Calculated properties

According to HSEsol, a 2D sheet of InSiTeS2 has a conduction band minimum below the vacuum level of 4.17 eV.

At the vdW-DF-C09 level, a 2D sheet of ordered Sb2SSe0.5Te1.5 (No. 8) (2 layers) (remark: doubtful) shows a conduction band minimum below the vacuum level of 5.80 eV.

At the rMS-RPBEl level, a (100) slab of scandium tantalum oxide (ScTaO4) (No. 31) (7.8 Å film) shows a conduction band minimum below the vacuum level of 2.37 eV.

According to r²SCAN+D3(BJ)-ATM, a (100) slab of orthorhombic LaS2 (12.1 Å film) has a conduction band minimum below the vacuum level of 3.49 eV.

At the DFT (LDA) level, the (001) surface of CsHg2GaSe4 (I222) (13.7 Å film) shows a conduction band minimum below the vacuum level of 4.22 eV.

At the DFT-PBEsol level, a (010) slab of potassium gold chloride (K5AuCl4) (No. 12) (6.7 Å film) shows a conduction band minimum below the vacuum level of 1.58 eV.

At the DFT (LDA) level, the (010) surface of Ga6P2As3Sb (Cm) (17.9 Å film) shows a conduction band minimum below the vacuum level of 4.06 eV.

At the DFT (LDA) level, a (110) slab of SnGe2Se2Te (No. 36) (11.4 Å film) shows a conduction band minimum below the vacuum level of 3.94 eV.

According to hybrid DFT (HSE06), a (110) slab of ordered AgTe0.5S0.5 (No. 36) (4.1 Å film) has a conduction band minimum below the vacuum level of 3.36 eV.

According to hybrid DFT (HSE06), a (010) slab of barium copper telluride (BaCu2Te2) (No. 62) (4.4 Å film) has a conduction band minimum below the vacuum level of 2.32 eV.

At the DFT (r2SCAN) level, a (110) slab of ordered Sn0.5Si1.5GeC (No. 42) (12.3 Å film) shows a conduction band minimum below the vacuum level of 4.50 eV.

At the DFT (LDA) level, a 2D sheet of AlPSiS (No. 156) (1 layer) (remark: doubtful) shows a conduction band minimum below the vacuum level of 4.57 eV.

At the HSE06+D3 level, a sheet of TiP2S6 (R3) (2 layers) shows a conduction band minimum below the vacuum level of 4.71 eV.

According to MS0, a (11-20) slab of strontium lead selenide (SrPbSe2) (No. 166) (4.4 Å film) has a conduction band minimum below the vacuum level of 2.15 eV.

At the HSE06+D3(BJ) level, a (010) slab of LaCO (No. 12) (5.9 Å film) shows a conduction band minimum below the vacuum level of 1.08 eV.

At the DFT-PBEsol level, a neutral C-on-N antisite (site 2 of 2) in a sheet of ZnB2C8N8 (19-atom cell) (remark: doubtful) shows a conduction band minimum below the vacuum level of 9.05 eV.